DFT results

At the DFT-LDA level, Co3 Mn5 N2 (space group Pmm2) ([010], [100] shear strain component = +2.4%) (remark: doubtful) shows a density of states within about 0.2 eV of the Fermi level of 0.812 states/eV per atom, a spin polarisation near the Fermi level of 30.17 %, a largest spin moment on one atom of 2.612 μB, an energy relative to the unstrained cell of 2.248 meV/atom and a shear stress of 3.090 GPa. According to PET-OMat-S (machine-learned potential), Ag2 B2 C1 Y1 (space group I4/mmm) has a formation energy of -0.1 eV/atom. At the optB88-vdW level, Heusler TiCo2Mn (space group Fm-3m) shows an elastic constant C12 of 137.5 GPa, an elastic constant C44 of 96.93 GPa, a largest spin moment on one atom of 3.154 μB, a Poisson's ratio (Hill average) of 0.310, a longitudinal speed of sound in a polycrystal of 6.047 km/s and a transverse speed of sound in a polycrystal of 3.175 km/s. According to GGA-PBE, Fe2 Ga1 In1 O6 (space group P-3m1) ((10-10) biaxial strain, ε = +1.5%) has a net magnetic moment of 0.9 μB/atom. At the Stillinger-Weber (force field) level, ordered HgSe0.2Te0.8 (space group Cm) shows a volume of 33 Å³/atom. At the GGA-PBEsol level, a 2D sheet of Te2 Zr1 (uniaxial strain of +1% parallel to the shortest primitive vector, no Poisson relaxation) shows a work function of 5.0 eV. At the SevenNet-0+D3(BJ) (machine-learned potential) level, Hg1 Mg2 S2 Se1 (space group Imm2) shows a shear modulus (Hill average) of 14.89 GPa, a Young's modulus (Hill average) of 40.76 GPa, a Poisson's ratio (Hill average) of 0.369, a longitudinal speed of sound in a polycrystal of 4.026 km/s, a transverse speed of sound in a polycrystal of 1.835 km/s and an elastic Debye temperature of 211.9 K. According to GGA-PBEsol, Ag1 Br1 Cl1 Na1 (space group R3m) ((0001) biaxial strain, ε = +3%) has a volume of 23 Å³/atom. According to r2SCAN meta-GGA, Sc2NbSbO8 (space group Cm) (remark: doubtful) has a hole mass (harmonic mean over directions) of 6.310 m_e. According to HSE06@PBE, Hf1 Li8 O6 (space group R-3) (P = 2.5 GPa) has a calculated smallest direct gap of 7.659 eV. According to PET-OMat-S (machine-learned potential), Si1 Ti1 (space group Cmmm) (under uniaxial strain of +1% in the [001] direction) (remark: without LO-TO splitting) has a highest zone-center phonon frequency of 361 cm-1. According to r2SCAN meta-GGA, InGaNSb (space group R3m) (-2.4% uniaxial strain along [0001]) has a density of states within about 0.2 eV of the Fermi level of 0.161 states/eV per atom.